## MgZnSe2 in P-4m2, interstitial Ni, an ordered alloy, with the pure elements as reservoirs
HSE results
remark: a lower state may be missing; a hybrid suits this metal reservoir poorly; not checked against measurements
formation energy with Fermi level in mid gap: 0.79 eV
most stable charge with Fermi level in mid gap: 1 e
formation energy with Fermi level at valence band top (charge +2): -1.10 eV
formation energy with Fermi level at valence band top (charge +1): -0.69 eV
formation energy with Fermi level at valence band top (charge 0): 1.67 eV

## chlorine-passivated monoclinic HfO₂(1̄11), 2.3 terminal + 6.9 bridging Cl per nm², C atom (bonded to 3 H and O) of intact adsorbed MeOH, coverage = 0.76/nm2
HSE06 ΔSCF on r2SCAN+rVV10 geometries results
remark: its lab check passed, but had no case like this
core-level C 1s binding energy (from the vacuum level of the adsorbate-free surface, calibrated to one measured line): 292.37 eV

## hexagonal lanthanum oxide in P3̄m1, Mn_La center, charge 0, spin 2, about C1 symmetry, nucleus: La with 7 O at 2.34 to 2.98 Å, 3.91 Å from the atom with the most spin
r2SCAN on HSE06 geometries results
net spin on the atom (in its Voronoi cell): 0.004 electrons

## a-InGaZnO (In:Ga:Zn = 3:1:1), O atom (bonded to 2 In, 1 Ga and 1 Zn; 3.56 Å from the defect) at an O vacancy with one H 2.8 Å away (charge -1; as H on metal; the missing O was bonded to 3 In; the metals nearest to the vacant site are In at 1.6 Å, In at 1.8 Å, In at 2.3 Å, In at 3.2 Å and Ga at 3.6 Å)
r²SCAN results
remark: such values missed their lab check; a learned potential made the glass; it may ionize in a larger cell; metals trap two of the electrons, and in HSE06 such forms are almost never as stable as charge +1; the sign means little, as η is near 1
quadrupole coupling C_Q of ¹⁷O: 2.86 MHz
field-gradient asymmetry η: 0.97

## reaction Ir(cod)(Cp)* → Ir(cyclo[CCH2CH2CHCHCH2CH2CH])(Cp)* + H* on Ir(111) precovered with 5.6 NH per nm², 1.61 nm² cell, cod: 1,5-cyclooctadiene
r2SCAN+rVV10//rev-vdW-DF2 results
remark: the same calculation in rev-vdW-DF2 missed its lab check on clean surfaces' barriers; the layer has a lower arrangement that the search missed; the layer rearranges into a higher form than its reference, and a lower one may exist; the search may have missed a lower arrangement of the layer
activation barrier from the adsorbed reactant: 1.22 eV
energy of the transition state relative to the gas-phase reactant: -0.05 eV

## porous OSG low-k dielectric (SiCOH) with Si:CH3 = 3:2 (represented by Si₂₇C₁₈O₄₅H₅₄), reaction Si-O + H2S → Si-SH + H-O of one molecule with one Si-O bond, scission of one 1.63 Å bond chosen for its low-lying transition state, with 3 O and 1 C around the attacked silicon and 2 Si subtending 144° at the leaving oxygen
r2SCAN+rVV10 results
remark: the glass is a bond-switching model
zero-point correction to the energy of the molecule beside the bond before it reacts (relative to the free gas and the empty glass): 0.06 eV
zero-point correction to the reaction energy (from the free gas and the empty glass): 0.12 eV

## anatase TiO2 in I41/amd, vacancy of Ti, net spin 0 μB at charge -2 and 1 μB at charge -3, in a metastable form at charge -2
DD-r2SCAN results
remark: one charge is never the lowest (negative U); a lower electronic state was found; from an extrapolated curve; such values missed their lab check
relaxation energy (charge -3, from the geometry of charge -2): 4.42 eV

## reactant-side complex (gas-phase ligand exchange, ZnCl₂ + SiH(CH₃)₃ → ZnHCl + SiCl(CH₃)₃), spin-zero state
PW6B95-D3(BJ)//ωB97X-D3(BJ) results
remark: not checked against measurements
enthalpy at 298 K relative to the separated reactants: -34.6 kJ/mol

## reaction HCOOH* → HCO* + OH* on Ru(0001) precovered with 2.9 tmm per nm², 1.02 nm² cell, tmm: trimethylenemethane
rev-vdW-DF2 results
remark: this method missed its lab check on clean surfaces' barriers; an adsorbed state may be short-lived
reverse activation barrier from the separately adsorbed products: 0.51 eV

## gas-phase ligand metathesis Nb(N(CH₃)₂)5 + BH₃ → NbH(N(CH₃)₂)4 + BH₂N(CH₃)₂
r2SCAN-D4//ωB97X-D3(BJ) results
remark: not checked against measurements
reaction enthalpy at 298 K: -103.4 kJ/mol

## substitutional chlorine impurity (Cl_O) in amorphous In-Ga-Zn-O of composition In:Ga:Zn = 1:1:4
HISS results
remark: a learned potential made the glass; not checked against measurements; the sites that gave a value needn't be typical
standard deviation over sites of the Fermi level, counted upwards from the conduction band minimum, at which the ion takes two electrons and parts into a neutral O vacancy and a distant ion (charge +1): 0.20 eV

## amorphous In-Zn mixed oxide with a molar In-to-Zn ratio of 2:1, O atom (bonded to 3 In and 1 Zn; 2.61 Å from the defect) at interstitial H (charge -1; as H on metal; nearest metals In at 1.9 Å, In at 1.9 Å, In at 2.5 Å, In at 3.1 Å and In at 3.4 Å)
r²SCAN results
remark: such values missed their lab check; a learned potential made the glass; the structure isn't a minimum in HSE06; usually not the lowest form at this charge; includes a lasting rearrangement of the glass
quadrupole coupling C_Q of ¹⁷O: 3.28 MHz
field-gradient asymmetry η: 0.89

## tetragonal hafnium silicate (HfSiO₄) in I4₁/amd, Mn_Hf center, charge +2, spin 5/2, about Cs symmetry, nucleus: Hf with 8 O at 2.07 to 2.34 Å, 3.37 Å from the atom with the most spin
HSE results
remark: hardly checked against measurements for such a metal; the isotropic part lacks core polarization
isotropic ¹⁷⁷Hf hyperfine coupling a: 2.00 MHz
axial ¹⁷⁷Hf hyperfine coupling b (A∥ = a + 2b): 0.22 MHz

## α-cristobalite SiO2(101) with 4.9 single silanols per nm², reaction O-WCl4* + H2S → O-WCl3(SH)* + HCl (co-reactant's ligand exchange; following O-H* + WCl5 → O-WCl4* + HCl; the grafted W is bonded to one O and one OH of the surface), 1.63 nm² cell
HSE06-D3(BJ)//r2SCAN+rVV10 with a ωB97M-V cluster correction results
remark: r2SCAN+rVV10 missed its lab check on barriers; the saddle may be that of another motion
activation barrier (from the adsorbed state): 0.78 eV
transition-state energy (relative to the separated reactants): -0.03 eV
reverse barrier (from the adsorbed products): 0.02 eV
overall barrier (largest rise from any state to a later one, desorption included): 0.86 eV

## solid Al2(NHtBu)2Cl4, molecular crystal, space group P21/c, 2 formula units per primitive cell, hypothetical packing copied from the Ga analogue
rev-vdW-DF2 results
remark: this method missed its lab check on differences between like compounds; melting and decomposition are ignored; this method overstates metal-organics' vapor pressures, on average over tenfold; a very soft mode may overstate the entropy and pressure; this functional's sublimation energies depend on the pseudopotentials
log10 of the vapor pressure in Pa (100 °C): 0.3

## amorphous In-Zn mixed oxide with a molar In-to-Zn ratio of 1:5, O atom (bonded to 4 Zn; 3.06 Å from the defect) at an O vacancy (charge +2; the missing O was bonded to 4 Zn; nearest metals Zn at 2.0 Å, Zn at 2.1 Å, Zn at 2.3 Å, Zn at 2.5 Å and Zn at 3.3 Å)
r²SCAN results
remark: such values missed their lab check; a learned potential made the glass; includes a lasting rearrangement of the glass
quadrupole coupling C_Q of ¹⁷O: 1.71 MHz
field-gradient asymmetry η: 0.72

## reaction Ni(tmeda)Cl* → NiCl* + tmeda* on Ni(111), tmeda: tetramethylethylenediamine
harmonic transition-state theory on rev-vdW-DF2 results
remark: this method missed its lab check on barriers; only an estimate, as no saddle converged
log10 of the forward rate constant in s⁻¹ (200 °C): -0.2
log10 of the forward rate constant in s⁻¹ (300 °C): 2.1
log10 of the forward rate constant in s⁻¹ (400 °C): 3.7
log10 of the backward rate constant in s⁻¹ (300 °C, per site at unit coverages): 9.0

## a-InGaZnO (In:Ga:Zn = 1:1:2), O atom (bonded to 2 Ga and 1 Zn; 3.54 Å from the defect) at an O vacancy (charge +2; the missing O was bonded to 1 Ga and 3 Zn; nearest metals Zn at 2.1 Å, Zn at 2.3 Å, Ga at 2.9 Å, Zn at 2.9 Å and Zn at 3.4 Å)
r²SCAN results
remark: not checked against measurements; a learned potential made the glass; without the cell's charged background, about 0.2 eV higher per unit of positive charge; with the core hole its sign may differ
initial-state O 1s binding-energy shift (relative to its element's mean in the defect-free film): 0.03 eV
initial-state O 1s binding-energy shift (relative to the same atom without the defect): 0.12 eV

## wurtzite Al₀.₆₇Sc₀.₃₃N(0001) capacitor with short-circuited Pt(111) electrodes, 8 cation planes thick, ordered alloy with zigzag chains of the rarer cation, fcc Pt strained to fit the film, abrupt single-domain model, with Hf in place of all the outermost cations at its top interface, at the bottom electrode
TASK on r2SCAN+rVV10 geometries results
remark: the same calculation in r2SCAN+rVV10 missed its lab check; includes any change in the interface's bonding
change in the electron barrier on polarization switching (pointing away from the electrode minus toward it): -0.39 eV

## SiO2 on relaxed Si0.25Ge0.75(001), Ge atom (bonded to 1 Si at 2.50 Å and 2 Ge at 2.54 to 2.56 Å; 0.0 Å from the defect's centre; 0.1 Å into the Si0.25Ge0.75 from the interface) at a Ge dangling bond (backed by two Ge and one Si) (charge -1; 0.1 Å into the Si0.25Ge0.75 from the interface) in a stack
HSE06 ΔSCF results
remark: atoms' shifts narrowly missed their lab check; one small model of the interface; the alloy is an ordered stand-in
core-level Ge 2p binding-energy shift (relative to the mean line inside the Si0.25Ge0.75 without the defect): -1.19 eV

## one B atom on free-standing monolayer 1H-WS₂ with a double S vacancy spanning both faces at minimum separation, translocation transition state
rev-vdW-DF2 on r2SCAN+rVV10 geometries results
remark: bonds of the sheet break open
net spin moment: 1 μB

## SiO₂-on-Si₃N₄ structure, added Si atom (bonded to 4 N at 1.71 to 1.80 Å; 6.8 Å into the amorphous Si3N4 from the interface) at interstitial Si (charge +2; 6.8 Å into the amorphous Si3N4 from the interface) in a stack
PBEsol ΔSCF on HSE06 geometries results
remark: atoms' shifts narrowly missed their lab check; one small model of the interface; includes a wider rearrangement of the stack; a bond of the stack has broken; the frozen core made Si's shifts 12% too large in test molecules
final-state (screening) part of the Si 2p shift (relative to the mean line inside the amorphous Si3N4 without the defect): -0.02 eV

## SiCH₃ adsorbate on Al/Cu-terminated θ-phase CuAl₂(101)
optB88-vdW//rev-vdW-DF2 results
remark: the same calculation in rev-vdW-DF2 missed its lab check
formation energy (against CH4(g), SiH4(g) and H2(g)): 0.29 eV

## freestanding rutile-type TiO₂ (P42/mnm) nanosheet with (110) faces and a thickness of 6 cation layers, 2×1 cell, bare, 2 Sm on Ti sites and 1 O vacancy per 38 Å² cell, dopants in the middle layers
one-shot HSE06 on r2SCAN+rVV10 orbitals and geometries results
remark: not checked against measurements; one-shot gaps come out too wide in this compound; the k-mesh can miss a band edge; 4f levels left out
electron affinity (face with the higher vacuum level): 4.75 eV
electron affinity (face with the lower vacuum level): 4.29 eV
calculated band gap (counting any surface states): 3.82 eV